{"compound": "CaGaN3Sr2", "space_group": "P4/mmm", "method": "SevenNet-l3i5 (machine-learned potential)", "energy of formation [eV/atom]": -0.62}
{"compound": "AlAs5GaInSb2", "space_group": "Cm", "method": "hybrid DFT (HSE06)", "energy of formation [eV/atom]": -0.10}
{"compound": "Li5InO4", "space_group": "P2/m", "method": "TPSS", "energy of formation [eV/atom]": -1.83}
{"compound": "Cu2Ge2Zr", "space_group": "I4/mmm", "method": "DFT (r2SCAN)", "energy of formation [eV/atom]": -0.32}
{"compound": "PtSSe3Zr", "space_group": "P3m1", "method": "r²SCAN+D3(BJ)", "energy of formation [eV/atom]": -1.08}
{"compound": "LaIrH6", "space_group": "R-3m", "method": "vdW-DF3-opt1", "energy of formation [eV/atom]": -0.58}
{"compound": "Mn2S6Ti", "space_group": "P-3m1", "method": "DFT (r2SCAN)", "remark": "doubtful: it includes the strain energy of another functional's geometry", "energy of formation [eV/atom]": -1.02}
{"compound": "AlAs3Ga3Sb", "space_group": "P3m1", "method": "hybrid DFT (HSE06)", "energy of formation [eV/atom]": -0.41}
{"compound": "Hf2N", "space_group": "P-3m1", "method": "WC", "remark": "doubtful: it includes the strain energy of another functional's geometry", "energy of formation [eV/atom]": -1.32}
{"compound": "In6P2As3Sb", "space_group": "P-4m2", "method": "DFT (PBEsol)", "energy of formation [eV/atom]": -0.16}
{"compound": "AlPtTi", "space_group": "P63/mmc", "method": "DFT (LDA)", "remark": "doubtful: it includes the strain energy of another functional's geometry", "energy of formation [eV/atom]": -0.92}
{"compound": "N4Ta3W", "space_group": "P-6m2", "method": "hybrid DFT (HSE06)", "remark": "doubtful: it includes the strain energy of another functional's geometry", "energy of formation [eV/atom]": -0.95}
{"compound": "Au2GaInLa2Zn4", "space_group": "C222", "method": "SevenNet-0 (machine-learned potential)", "energy of formation [eV/atom]": -0.54}
{"compound": "Au3PY", "space_group": "I4mm", "method": "mBEEF", "remark": "doubtful: it relaxed to a cell whose proportions differ from the given one's by over 8%", "energy of formation [eV/atom]": -0.62}
{"compound": "BaCaZn2Sn2", "space_group": "P-3m1", "method": "r²SCAN+SOC", "energy of formation [eV/atom]": -0.61}
{"compound": "ordered Hf0.25Ti0.75N", "space_group": "Pmmm", "method": "DFT (LDA)", "remark": "doubtful: it includes the strain energy of another functional's geometry", "energy of formation [eV/atom]": -2.38}
{"compound": "Al4HfV2", "space_group": "I4/mmm", "method": "WC", "remark": "doubtful: it includes the strain energy of another functional's geometry", "energy of formation [eV/atom]": -0.34}
{"compound": "HgMg4Se4Te", "space_group": "Imm2", "method": "LAK", "remark": "doubtful: it includes the strain energy of another functional's geometry", "energy of formation [eV/atom]": -1.04}
{"compound": "Cd3Hg3SeTe5", "space_group": "Pmm2", "method": "DFT (r2SCAN)", "energy of formation [eV/atom]": -0.39}
{"compound": "AsNbO5", "space_group": "P4/n", "method": "r²SCAN+rVV10", "energy of formation [eV/atom]": -2.16}
{"compound": "Ta2TiNi", "space_group": "P4mm", "method": "MACE-MPA-0 (machine-learned potential)", "energy of formation [eV/atom]": -0.08}
{"compound": "HgNiSi2Y", "space_group": "I-4m2", "method": "hybrid DFT (HSE06)", "energy of formation [eV/atom]": -0.46}
{"compound": "Al3Ni5", "space_group": "Cmmm", "method": "hybrid DFT (HSE06)", "remark": "doubtful: it includes the strain energy of another functional's geometry", "energy of formation [eV/atom]": -0.60}
{"compound": "Sn4SeTe3", "space_group": "Pmmm", "method": "MACE-MPA-0 (machine-learned potential)", "energy of formation [eV/atom]": -0.33}
{"compound": "CaO6Ru2", "space_group": "P-31m", "method": "hybrid DFT (HSE06)", "energy of formation [eV/atom]": -1.27}
{"compound": "Be2N3P", "space_group": "Cmc21", "method": "vdW-DF3-opt2", "energy of formation [eV/atom]": -1.19}
{"compound": "CdF6Pb", "space_group": "R-3", "method": "TPSS", "energy of formation [eV/atom]": -1.86}
{"compound": "LuSe4V", "space_group": "I41/a", "method": "r²SCAN-L", "energy of formation [eV/atom]": -0.99}
{"compound": "LaMgNi2Ga2", "space_group": "P-3m1", "method": "AM05", "energy of formation [eV/atom]": -0.47}
{"compound": "ordered Cs2S0.5Se0.5", "space_group": "R-3m", "method": "DFT (PBEsol)", "energy of formation [eV/atom]": -1.09}
{"compound": "BGa2InN4", "space_group": "Pm", "method": "hybrid DFT (HSE06)", "energy of formation [eV/atom]": -0.19}
{"compound": "Al2PoS4", "space_group": "I4/m", "method": "TM", "energy of formation [eV/atom]": -0.85}